At the r2SCAN level, a (1 1 0)-oriented surface of CuMg2AlSe4 (space group #121) (terminated by Mg2Se2 over CuAlSe2, from the bulk band edges) shows an ionization energy of 5.4 eV.
At the HSE06 level, a (0 1 0)-oriented surface of K2PdS2 (space group #71) (terminated by S over K2Pd, from the bulk band edges) shows an ionization energy of 6.0 eV.
At the HSE06 level, a (1 0 0)-oriented surface of C10H8CoN6O4S2 (space group #2) (terminated by H over CO (out of CH2O) and H, from the bulk band edges) shows an ionization energy of 5.2 eV.
At the r2SCAN level, a (0 1 -1)-oriented surface of AgScCr2O8·2H2O (space group #2) (terminated by H over half a plane of Ag and OH, from the bulk band edges) shows an ionization energy of 6.2 eV.
At the r2SCAN level, a (21-31)-oriented surface of lithium tetrafluoroberyllate (Li2BeF4) (space group #148) (terminated by Li over Li and 3 F, from the bulk band edges) shows an ionization energy of 9.2 eV.
According to HSE06, a (0 2 -3)-oriented surface of Ge7Si25 (space group #1) (terminated by Ge5Si11 over Ge2Si14, from the bulk band edges) has an ionization energy of 5.2 eV.
According to r2SCAN, a (1 1 1)-oriented surface of lead hexafluorozirconate (PbZrF6) (space group #67) (terminated by half a plane of F over F, half a plane of F and Pb, from the bulk band edges) has an ionization energy of 8.8 eV.
At the HSE06 level, a (0 0 1)-oriented surface of tetragonal yttrium tantalate (space group #88) (terminated by 2 O over YTa, from the bulk band edges) shows an ionization energy of 8.6 eV.
At the HSE06 level, a (0 1 0)-oriented surface of Dy2Co(SO4)2(TeO3)2 (space group #2) (terminated by O over O and OTe, from the bulk band edges) (remark: 4f levels left out) shows an ionization energy of 7.5 eV.
At the HSE06 level, the (10-11) surface of CaZn3(CO3)4 (space group R32) (ending in 2 O over Zn, from the bulk band edges) shows an ionization energy of 8.1 eV.
According to r²SCAN+rVV10, a (1 0 2)-oriented surface of ordered Mg0.25Cd0.25Zn0.5Te (space group #121) (terminated by MgCdZn2Te4 over MgCdZn2Te4, from the bulk band edges) has an ionization energy of 5.6 eV.
According to HSE06, a (1 5 0)-oriented surface of ordered PbZr0.2Ti0.8O3 (space group #35) (terminated by Pb5O5 over ZrTi4O10, from the bulk band edges) has an ionization energy of 5.2 eV.